DFT results

Calculations on MnRuP2 in P2_1/m (-4.5% biaxial strain in the (100) plane) with DFT-PBEsol yield an average volume per atom of 11.5 Å^3/atom.